{"formula": "the gas-phase ion-pair formation e⁻ + GeF4(py) → GeF3(py)⁺ + F⁻ + e⁻", "case": "py: pyridine", "xc": "r2SCAN-D4//ωB97X-D3(BJ)", "remark": "not checked against measurements", "thermochemical threshold at 0 K [eV]": 8.19}
{"formula": "the gas-phase dissociative electron attachment e⁻ + AlMe3(OMe2) → AlMe3⁻ + Me2O", "xc": "PBE0-D3(BJ)//ωB97X-D3(BJ)", "remark": "not checked against measurements", "thermochemical threshold at 0 K [eV]": 0.78}
{"formula": "gas-phase DEA pathway from SeO2(OH)2 to O plus a SeO(OH)2⁻ ion consisting of weakly bound subunits", "xc": "r2SCAN-D4//ωB97X-D3(BJ)", "remark": "not checked against measurements", "thermochemical threshold at 0 K [eV]": 0.69}
{"formula": "electron-attachment-induced CO loss from gas-phase MoBr2(CO) giving MoBr2⁻", "xc": "ωB97M-V//ωB97X-D3(BJ)", "remark": "not checked against measurements", "thermochemical threshold at 0 K [eV]": -1.56}
{"formula": "the gas-phase dissociative electron attachment e⁻ + RuH3 → RuH2⁻ + H", "xc": "ωB97M-V//ωB97X-D3(BJ)", "remark": "not checked against measurements", "thermochemical threshold at 0 K [eV]": 1.45}
{"formula": "the gas-phase dissociative electron attachment e⁻ + LaHCl2 → LaHCl + Cl⁻", "xc": "PBE0-D3(BJ)//ωB97X-D3(BJ)", "remark": "not checked against measurements", "thermochemical threshold at 0 K [eV]": 1.73}
{"formula": "Mg–Br bond cleavage on electron attachment to gas-phase MgBr giving Br⁻ and neutral Mg", "xc": "B2GP-PLYP-D3(BJ)//ωB97X-D3(BJ)", "remark": "not checked against measurements", "thermochemical threshold at 0 K [eV]": -0.57}
{"formula": "gas-phase ion-pair formation e⁻ + ZrCl(NMe2) → Zr(NMe2)⁺ (rearranged) + Cl⁻ + e⁻", "xc": "CCSD(T)//ωB97X-D3(BJ)", "remark": "not checked against measurements; a ground state's spin is unsure", "thermochemical threshold at 0 K [eV]": 7.43}
{"formula": "gas-phase DEA channel Ge(SiH3)3 + e⁻ → Ge(SiH3)2 + SiH3⁻", "xc": "PBE0-D3(BJ)//ωB97X-D3(BJ)", "remark": "not checked against measurements", "thermochemical threshold at 0 K [eV]": 1.09}
{"formula": "gas-phase dissociative ionization e⁻ + V(O)Me → VO + CH3⁺ + 2 e⁻", "xc": "CCSD(T)//ωB97X-D3(BJ)", "remark": "not checked against measurements; some of this molecule's thresholds have a large triples correction", "thermochemical threshold at 0 K [eV]": 12.18}
{"formula": "gas-phase dissociative electron attachment e⁻ + Ti(OEt)4 → Ti(OEt)3 + OEt⁻", "xc": "r2SCAN-D4//ωB97X-D3(BJ)", "remark": "not checked against measurements", "thermochemical threshold at 0 K [eV]": 2.56}
{"formula": "gas-phase dissociative electron attachment e⁻ + SnMe3(O2CH) → SnMe3⁻ + O2CH", "xc": "B2GP-PLYP-D3(BJ)//ωB97X-D3(BJ)", "remark": "not checked against measurements", "thermochemical threshold at 0 K [eV]": 2.87}